Crystal	Symmetry	Case	Functional	Remark	Result
IGZO	No. 10	Ag substitutional on Ga (Ag_Ga), Ga and Zn ordered in rows, charge -1, spin 1/2, about Cs symmetry, nucleus: O with 2 Zn at 1.91 Å, 1 Ga at 1.96 Å and 1 Ag at 2.23 Å, 2.23 Å from the atom with the most spin	r²SCAN on HSE06 geometries	in a test radical the isotropic part was over 25% off the all-electron value	isotropic ¹⁷O hyperfine coupling a -25.8 MHz; axial ¹⁷O hyperfine coupling b (A∥ = a + 2b) -12.6 MHz
hydroxylated α-Al₂O₃(0001) with 15.3 bridging OH/nm²	-	reaction O-H* + O-ZnEt* → (O)2Zn* + C2H6 (later ligand exchange; following O-H* + ZnEt2 → O-ZnEt* + C2H6; the grafted Zn is bonded to one O and two OH of the surface), 1.37 nm² surface cell	ωB97M-V//r²SCAN+rVV10	r2SCAN+rVV10 missed its lab check on barriers	activation barrier 1.50 eV; reverse barrier (from the adsorbed products) 1.39 eV
reaction step from Zn(C₂H₅)* and IrCl₃* to Zn(C₂H₅)Cl* and IrCl₂* on the Ir(111) facet	-	-	r²SCAN+rVV10//rev-vdW-DF2	the same calculation in rev-vdW-DF2 missed its lab check	activation barrier from the separately adsorbed reactants 0.72 eV
Si(100)-(2×1):H with H–Si–Si–H dimers	-	F atom (bonded to Si of the surface) of reacted hexafluorobutadiene (split into C4F5 (on Si) and F (on Si)), surface coverage 0.85 nm⁻²	PBEsol ΔSCF on r²SCAN+rVV10 geometries	not checked against measurements; other products may be lower	core-level F 1s binding-energy shift (relative to F bonded to C in gaseous C4F6, 1.35 Å from its heavy neighbour) -3.29 eV
polar orthorhombic (Pca21) Hf0.5Zr0.5O2 with Mo on 12.5% of the cation sites and compensating vacancies on 6.25% of the cation sites	-	stress-free, one quasi-random Zr14Hf12Mo4O64 cell	DFT-PBEsol	not checked against measurements; uncertain, as one strain is very soft	Hill bulk modulus 138 GPa; Hill shear modulus 55 GPa
α-quartz silicon dioxide	-	C–vacancy complex (C_Si–V_O), energetically preferred configuration in each charge state	DFT-r2SCAN	one charge would lose its carrier to a band; not checked against measurements	transition level above valence band (-1/-2) 6.64 eV
gas-phase reaction SiI3OCH3 → SiHI3 + HCHO	-	-	r²SCAN+rVV10//PBE0-D3(BJ)	not checked against measurements	reaction enthalpy at 298 K 202.6 kJ/mol
elementary step Ir(CH₂CHCH₂)(CO)₂* → Ir(CH₂CHCH₂)(CO)* + CO* on Si-terminated IrSi(011) (b < a < c setting)	-	-	rev-vdW-DF2	this method missed its lab check; the barrier may be too low, as DFT didn't follow the whole path	activation barrier from the adsorbed reactant 0.60 eV